monoclinic Hf₂Se₃ (Cc, #9) by r2SCAN+rVV10, from the Fermi surface → ⟨ħω_p⟩ 3.11 eV
orthorhombic Al₄Co (Cmmm, #65) by r2SCAN, from the Fermi surface → ⟨ħω_p⟩ 4.68 eV
rhombohedral MgLi₃Ge (R3m, #160) by r2SCAN+rVV10, from the Fermi surface → ⟨ħω_p⟩ 4.45 eV
tetragonal MnLaC (P4/nmm, #129) by r2SCAN+rVV10, from the Fermi surface → ⟨ħω_p⟩ 3.19 eV